Computed values

RPA predicts that C16 Zr2Ni in I4/mcm (on the r2SCAN structure) has a bulk modulus of 123 GPa. Experimentally, it has a bulk modulus of 119 GPa (CuAl2 type (C16), extrapolated to 0 K).